Computed values

the decomposition of SiCl4* to SiCl3* + Cl* over silicon-terminated Mo3Si(110) with preadsorbed fluorine (14.8 atoms/nm²) (simulation cell of 1.35 nm² in the surface plane) was studied in RPBE//rev-vdW-DF2 (remark: the surface itself rearranges; the layer rearranges into a higher form than its reference, and a lower one may exist; the layer has a lower arrangement that the search missed; the barrier may be too high, as the path starts above the reactants' lowest state; may include a further rebuilding of the surface; no saddle was found on the path), where its maximum energy along the proposed path relative to the separately adsorbed products equals 1.83 eV.